DFT results

With r2SCAN, with the LDA for the positron, we obtain for antiperovskite Co3SnC (Pm-3m) (vacancy: C) a lifetime of delocalized positrons in the perfect lattice of 105 ps.